- Ti3SnO (space group Cmcm): r²SCAN mean Bader charge (Ti) 1.04 e, mean Bader charge (Sn) -1.60 e, mean Bader charge (O) -1.52 e
- Rb2CaPbCl6 (space group P21/c): r2SCAN+rVV10 mean Bader charge (Rb) 0.87 e, mean Bader charge (Ca) 1.59 e, mean Bader charge (Pb) 1.34 e, mean Bader charge (Cl) -0.78 e
- ZrTaN (space group P4/nmm): r²SCAN mean Bader charge (Zr) 1.83 e, mean Bader charge (Ta) 0.10 e, mean Bader charge (N) -1.93 e
- Ni2Rh9Pt (space group P4/mmm): r²SCAN mean Bader charge (Ni) 0.27 e, mean Bader charge (Rh) -0.03 e, mean Bader charge (Pt) -0.30 e
- Lu3Mg2CrS8 (space group R-3m): r²SCAN mean Bader charge (Lu) 2.00 e, mean Bader charge (Mg) 1.69 e, mean Bader charge (Cr) 1.46 e, mean Bader charge (S) -1.35 e
- WFe4Pt (space group F-43m): r²SCAN mean Bader charge (W) 0.63 e, mean Bader charge (Fe) 0.10 e, mean Bader charge (Pt) -1.02 e
- Y6RhSe3S2 (space group C2/m): r²SCAN mean Bader charge (Y) 1.73 e, mean Bader charge (Rh) -2.36 e, mean Bader charge (Se) -1.54 e, mean Bader charge (S) -1.70 e
- Ca3Pt3In (space group Cmcm): r²SCAN mean Bader charge (Ca) 1.39 e, mean Bader charge (Pt) -1.46 e, mean Bader charge (In) 0.23 e
- Ti5FeSb3 (space group P63/mcm): r²SCAN mean Bader charge (Ti) 1.07 e, mean Bader charge (Fe) -0.83 e, mean Bader charge (Sb) -1.51 e
- ThPu2Se3 (space group C2/m): r2SCAN+rVV10 mean Bader charge (Th) 1.75 e, mean Bader charge (Pu) 1.36 e, mean Bader charge (Se) -1.49 e
- Li5US5 (space group C2/m): r²SCAN mean Bader charge (Li) 0.90 e, mean Bader charge (U) 2.18 e, mean Bader charge (S) -1.34 e
- C12H8S4 (space group P-1): r2SCAN+rVV10 mean Bader charge (C) -0.06 e, mean Bader charge (H) 0.07 e, mean Bader charge (S) 0.04 e
- BiCuNiO4 (space group Imma): r2SCAN+U mean Bader charge (Bi) 2.41 e, mean Bader charge (Cu) 0.83 e, mean Bader charge (Ni) 1.31 e, mean Bader charge (O) -1.14 e
- C15H8N2OS (space group P21): r2SCAN+rVV10 mean Bader charge (C) 0.18 e, mean Bader charge (H) 0.09 e, mean Bader charge (O) -1.16 e, mean Bader charge (N) -1.26 e, mean Bader charge (S) 0.28 e
- Mg3Ag2Ga2 (space group Immm): r²SCAN mean Bader charge (Mg) 1.53 e, mean Bader charge (Ag) -1.55 e, mean Bader charge (Ga) -0.74 e
- monocalcium gallate (CaGa2O4) (space group Pna21): r²SCAN mean Bader charge (Ca) 1.64 e, mean Bader charge (Ga) 1.91 e, mean Bader charge (O) -1.36 e
- K2NpZr2S6 (space group C2/m): r2SCAN+rVV10 mean Bader charge (K) 0.82 e, mean Bader charge (Np) 1.85 e, mean Bader charge (Zr) 2.09 e, mean Bader charge (S) -1.28 e
- ZnP3 (space group Pmmn): r²SCAN mean Bader charge (Zn) 0.67 e, mean Bader charge (P) -0.22 e
- WNi15Al4 (space group P4/mmm): r²SCAN mean Bader charge (W) 0.86 e, mean Bader charge (Ni) -0.60 e, mean Bader charge (Al) 2.02 e
- ScTi3Mn8 (space group Cm): r²SCAN mean Bader charge (Sc) 1.45 e, mean Bader charge (Ti) 1.12 e, mean Bader charge (Mn) -0.60 e
- Sr4SbBr5 (space group Immm): r2SCAN+rVV10 mean Bader charge (Sr) 1.53 e, mean Bader charge (Sb) -1.95 e, mean Bader charge (Br) -0.83 e
- CsMnSb (space group P4/nmm): r2SCAN+rVV10 mean Bader charge (Cs) 0.67 e, mean Bader charge (Mn) 0.70 e, mean Bader charge (Sb) -1.38 e
- ScPtIn (space group P-62m): r²SCAN mean Bader charge (Sc) 1.64 e, mean Bader charge (Pt) -1.79 e, mean Bader charge (In) 0.15 e
- Tb2Au2In (space group P4/mbm): r²SCAN mean Bader charge (Tb) 1.63 e, mean Bader charge (Au) -1.47 e, mean Bader charge (In) -0.33 e